## a free-standing (101) film of 6 cation layers cut from rutile (P42/mnm) SnO2, with 1 × (O replaced by NH) on each face per 27 Å² cell
r2SCAN+rVV10 results
remark: not checked against measurements
mean interplanar spacing of cation planes 1 and 2 over both film surfaces, indexed from each surface inwards: 2.615 Å
mean interplanar spacing of cation planes 2 and 3 over both film surfaces, indexed from each surface inwards: 2.665 Å
mean interplanar spacing of cation planes 3 and 4 over both film surfaces, indexed from each surface inwards: 2.647 Å

## F-terminated m-HfO2(-111) (18.3 F nm⁻²), surface Hf atom (bonded to 4 F and 4 O; 2.2 Å below the adsorbate-free surface's top heavy atom; one of 2 alike) beside intact adsorbed pyridine, surface coverage 0.76 nm⁻²
r2SCAN ΔSCF on r2SCAN+rVV10 geometries results
remark: its lab check passed, but had no case like this; the surface is metastable, as it has a lower form; its calibration, in a metal, may not carry over; a bond of the surface opens; less sure for a transition metal in a compound
BE(Hf 4f7/2) relative to E_vac of the surface prior to adsorption (single-line experimental calibration): 24.72 eV

## 2×1-reconstructed clean Ge(001) surface at −1.5% biaxial in-plane strain, reaction PH3(g) → PH2* + H* (dissociative adsorption) at the two atoms of one dimer (bare Ge and bare Ge), lateral cell area of 2.48 nm²
HSE06-D3(BJ)//r2SCAN+rVV10 results
remark: r2SCAN+rVV10 missed its lab check on barriers
barrier height referenced to the adsorbed state: 1.01 eV
TS energy vs. separated reactants: -0.14 eV
barrier for the reverse reaction: 1.47 eV

## Cl-covered Si(001)-(2×1) whose reaction site has one Ge atom directly underneath, reaction H2(g) + Cl* → H* + HCl(g) (exchange with a surface group; the two bonds swap partners) at a surface Si atom, lateral cell area of 2.36 nm²
transition-state theory on rev-vdW-DF2//r2SCAN+rVV10 results
remark: not checked against measurements
base-10 logarithm of the per-site rate (s⁻¹, per free site) of barrier crossing from the gas at 1 Torr and 400 °C: -10.4
base-10 logarithm of the per-site rate (s⁻¹, per free site) of barrier crossing from the gas at 1 Torr and 600 °C: -7.0
base-10 logarithm of the per-site rate (s⁻¹, per free site) of barrier crossing from the gas at 1 Torr and 800 °C: -4.9
base-10 logarithm of the per-site rate (s⁻¹, per free site) of barrier crossing from the gas at 1 Torr and 1000 °C: -3.4

## bare CoSi2(111), ending in a Si-Co-Si trilayer, surface Si atom (bonded to 3 Co and 3 Si, and to Cl of the adsorbate; level with the adsorbate-free surface's top heavy atom) beside intact adsorbed AlMe2Cl, coverage 0.91 per nm²
r2SCAN+rVV10 results
remark: at best metastable, as a reacted form is lower
minimum Si–Co bond length: 2.25 Å
d_max(Si–Co): 2.29 Å
smallest bond length d(Si–Si): 2.58 Å
maximum Si–Si bond length: 2.59 Å
distance from surface Si to the bonded Cl atom of the adsorbate: 2.21 Å

## Si (Fd-3m) with N on 3.12% of the Si sites (1.5×10²¹ cm⁻³), periodic array of neutral dopants, at the undoped r2SCAN lattice, site symmetry 3m, no spin-orbit coupling
HSE06 on r2SCAN geometries results
remark: not checked against measurements; another form is close in energy, and other methods may prefer it; one dopant per cell can't show mixed charge states
host-band free-carrier count per dopant: 0.00

## aqueous conversion of [Hf(HO2)2(O2)(OH)2]²⁻ (distorted pentagonal bipyramidal, singlet, ligand bound by 4 O and 1 OH, protonated at O and coordinated O) to [Hf(HO2)3(OH)3]²⁻ (pentagonal bipyramidal, singlet, ligand bound by 3 O and 1 OH, protonated at O ×2 and coordinated O), balanced by liquid water; ligand, in any protonation state: peroxide
r2SCAN-D4/SMD//B3LYP-D4 with no outer waters results
remark: not checked against measurements
standard-state Gibbs free energy change (25 °C): 15.6 kJ/mol

## surface reaction CF4_ads → CF3_ads + F_ads on single-crystal Ir(211)
rev-vdW-DF2 results
remark: this method missed its lab check; the barrier may be too low, as DFT didn't follow the whole path
activation energy (Ea) relative to the adsorbed reactant state: 1.62 eV
saddle-point energy with respect to the gaseous reactant: 1.44 eV

## amorphous Al2O3 film surface with an areal OH density of 7.2/nm², reaction O-H* + GeH4 → O-GeH3* + H2, cell footprint 1.11 nm², gas pressure set to 10 Pa
transition-state theory on optB88-vdW//r2SCAN+rVV10 results
remark: r2SCAN+rVV10 missed its lab check on sticking probabilities; a higher saddle may lie on the way; a lower path may exist; includes a surface proton's move; one patch of a glass that a learned potential made; other bonds change too; the slab has a lower form
log10 of the net turnover frequency in s⁻¹ at 150 °C, neglecting competing reactions: -14.2
log10 of the net turnover frequency in s⁻¹ at 250 °C, neglecting competing reactions: -11.4
log10 of the net turnover frequency in s⁻¹ at 350 °C, neglecting competing reactions: -9.5
log10 of the net turnover frequency in s⁻¹ at 450 °C, neglecting competing reactions: -8.1

## am-Ga2O3, Ga atom (bonded to 5 O; 2.69 Å from the defect) at interstitial H (charge +1; as a hydroxyl; nearest metals Ga at 2.3 Å, Ga at 2.4 Å, Ga at 2.5 Å, Ga at 2.7 Å and Ga at 3.1 Å)
DFT-r2SCAN results
remark: such values missed their lab check; a learned potential made the glass
⁷¹Ga NMR quadrupolar coupling parameter C_Q: -17.0 MHz
electric field gradient asymmetry parameter: 0.78

## polar o-phase (Pca21) Hf0.5Zr0.5O2 (110) film with 8 layers of metal ions and vacuum on both sides, spontaneous polarization along c, Hf/Zr/Hf/Zr plane sequence, top and bottom surfaces each with 2 H2O added per 37 Å²
r2SCAN+rVV10 results
remark: not checked against measurements; sensitive to the arrangement of H
⟨d_bond⟩ in cation layer 1 from the higher-E_vac face: 2.099 Å
⟨d_bond⟩ in cation layer 2 from the higher-E_vac face: 2.128 Å
⟨d_bond⟩ in cation layer 3 from the higher-E_vac face: 2.137 Å
⟨d_bond⟩ in cation layer 4 from the higher-E_vac face: 2.137 Å
⟨d_bond⟩ in cation layer 5 from the higher-E_vac face: 2.137 Å
⟨d_bond⟩ in cation layer 6 from the higher-E_vac face: 2.138 Å

## low-density amorphous structure of InGaZnO4 at 5.24 grams per cubic centimetre, In atom (bonded to 5 O; 3.79 Å from the defect) at interstitial H (charge -1; as a hydroxyl; nearest metals In at 2.6 Å, In at 2.6 Å, Ga at 2.7 Å, Ga at 2.8 Å and In at 2.8 Å)
DFT-r2SCAN results
remark: not checked against measurements; a learned potential made the glass; metals trap two of the electrons, and in HSE06 such forms are almost never as stable as charge +1; without the cell's charged background, about 0.2 eV higher per unit of positive charge; with the core hole its sign may differ
In 1s binding energy shift in the initial-state approximation, relative to the In mean in the pristine film: -0.17 eV
change in the atom's initial-state In 1s binding energy on introducing the defect: -0.10 eV

## a-HfO2/a-Al2O3 stack, Hf atom (bonded to 5 O at 1.95 to 2.26 Å; 2.1 Å from the defect's centre; 0.4 Å into the amorphous HfO2 from the interface) at an O vacancy (charge 0; 0.3 Å into the amorphous Al2O3 from the interface) in a stack
r2SCAN ΔSCF on HSE06 geometries results
remark: atoms' shifts narrowly missed their lab check; one small model of the interface; the frozen core made Hf's shifts 21% too large in test molecules
Hf 4f chemical shift from the average binding energy in the bulk-like region of the amorphous HfO2 in the absence of the defect: -0.49 eV

## isolated Cd adatom on free-standing graphene containing a Stone-Wales defect, transition state for permeation through the layer
r2SCAN+rVV10 results
remark: the atom heals the defect
normal distance to the central plane of the 2D layer: 0.11 Å
Bader charge on the Cd atom: 0.95 e
Hirshfeld spin moment of Cd: 0.00 Bohr magnetons
total magnetic moment: 0 Bohr magnetons
nearest-neighbour Cd–C distance: 1.97 Å
deformation energy, E_def, of the 2D sheet: 8.74 eV

## Ag (metallic silver) [Fm-3m], unsupported Ø 1.31 nm nanowire with [111] axial orientation, made, 55 atoms per unit cell, T = 300 K, transport along the wire axis
DFT-r2SCAN results
remark: not checked against measurements; the k-mesh may miscount a channel
ballistic Landauer conductance at μ − EF = -0.2 eV: 9.37 G₀
ballistic Landauer conductance at μ − EF = -0.1 eV: 8.80 G₀
ballistic Landauer conductance at μ − EF = +0.1 eV: 10.3 G₀
ballistic Landauer conductance at μ − EF = +0.2 eV: 9.49 G₀

## gaseous Si2F6, name: hexafluorodisilane
binary-encounter-Bethe (BEB) theory on Hartree-Fock orbitals with an ωB97M-V threshold results
remark: not checked against measurements
electron-impact ionization rate constant (Maxwellian EEDF, Te = 2 eV): 1.8e-17 m³/s
electron-impact ionization rate constant (Maxwellian EEDF, Te = 3 eV): 2.7e-16 m³/s
electron-impact ionization rate constant (Maxwellian EEDF, Te = 5 eV): 3.4e-15 m³/s
electron-impact ionization rate constant (Maxwellian EEDF, Te = 10 eV): 3.2e-14 m³/s

## CH3O adsorbed on Sc/Si-terminated ScSi(010) (axes c < a < b)
rev-vdW-DF2 results
remark: this method missed its lab check
ΔE_form with CH4, H2O and H2 gases as the energy reference: -0.69 eV

## gas-phase dissociative electron attachment e⁻ + TaCpCl4 → TaCl4⁻ + Cp
B2GP-PLYP-D3(BJ)//ωB97X-D3(BJ) results
remark: not checked against measurements; a ground state's spin is unsure
0 K thermochemical threshold energy: 1.46 eV

## Si–N bond cleavage by aqueous OH⁻ in the silicon nitride cluster model Si(NH2)(OH)2-NH2, associative pathway, 3 additional explicit waters, etchant concentration 1 mol/L
ωB97M-V/C-PCM//B3LYP-D4 results
remark: this method missed its lab check
Gibbs free energy of the third intermediate (adduct) relative to the separated reactants at 25 °C: 12.7 kJ/mol
Gibbs free energy change at 25 °C from the separated reactants to transition state 4 (H-transfer step): 34.5 kJ/mol
free energy ΔG of the fourth reaction intermediate referenced to infinitely separated reactants (adduct, 25 °C): 27.6 kJ/mol
Gibbs energy change from the separated reactants to the fifth intermediate (adduct) at 25 °C: 28.7 kJ/mol
relative Gibbs energy of the post-reaction complex (25 °C, separated reactants as zero): -41.4 kJ/mol

## glassy SiO2 of low density, reaction Si-O + H2O → Si-OH + H-O of one molecule with one Si-O bond, at one typical 1.63 Å bond of the attacked SiO4 unit, leaving O shared by 2 Si with a bond angle of 136°, molecule adjacent prior to reaction
r2SCAN+rVV10 results
remark: the glass is a bond-switching model
net Bader charge of the silicon atom under attack: 3.26 e
Bader charge q(O) of the leaving atom: -1.63 e
Bader charge of the oxygen from the molecule: -1.27 e
Bader charge of the transferred hydrogen: 0.65 e

## an isolated pair of neutral Na and Hf atoms, lowest electronic state found, relative to the separate atoms
scalar-relativistic PBE0 results
remark: not checked against measurements; lacks spin-orbit coupling, which matters here
pair potential V(r) at r = 2.6 Å: 0.157 eV
pair potential V(r) at r = 2.8 Å: -0.131 eV

## amorphous Ga-Zn mixed oxide with a molar Ga-to-Zn ratio of 2:1, Ga atom (bonded to 4 O; 2.01 Å from the defect) at an O vacancy (charge +2; the missing O was bonded to 3 Ga; nearest metals Ga at 2.0 Å, Ga at 2.2 Å, Ga at 2.4 Å, Zn at 3.1 Å and Ga at 3.1 Å)
LAK on r2SCAN geometries results
remark: such values missed their lab check; a learned potential made the glass; the sign means little, as η is near 1
⁷¹Ga NMR quadrupolar coupling parameter C_Q: -12.6 MHz

## amorphous In-Ga-Zn oxide (In:Ga:Zn = 10:1:1), H atom (of a hydroxyl; nearest O at 0.982 and 2.13 Å; its O has Zn at 2.12 Å (which has 4 O), In at 2.19 Å (5 O), In at 2.20 Å (6 O)) at interstitial H (charge +1; as a hydroxyl; nearest metals In at 2.5 Å, In at 2.6 Å, Zn at 2.8 Å, In at 3.1 Å and Ga at 3.3 Å)
HSE06 on r2SCAN geometries results
remark: such values missed their lab check, which had only other elements; a learned potential made the glass
²H C_Q: 0.249 MHz
electric field gradient asymmetry parameter: 0.04

## NH2/NH-terminated amorphous Si3N4 (4.3 NH2/nm², 4.3 NH/nm²), reaction Ru(tmm)(CO)3 → Ru(tmm)(CO)2* + CO (Ru(tmm)(CO)3 = tricarbonyl(trimethylenemethane)ruthenium) at a full inhibitor layer of acetic acid (bound by AcOH + NH2* → C2H3O2* + NH3; 4.3 per nm²), less one molecule per cell,, slab cell with a surface area of 1.16 nm²
rev-vdW-DF2//r2SCAN+rVV10 results
remark: not checked against measurements; its edge-sharing tetrahedra may be unusually reactive; one patch of a glass that a learned potential made; the slab has a lower form
apparent activation energy relative to the separated reactants: 1.19 eV
surface reaction barrier starting from the adsorbed state: 1.73 eV
shift of the transition-state energy by the inhibitor, inhibited less uninhibited surface, each at its best site: 0.21 eV
reaction energy before product desorption, relative to the separated reactants: 0.75 eV
ΔE_rxn (separated reactants → separated products): 0.91 eV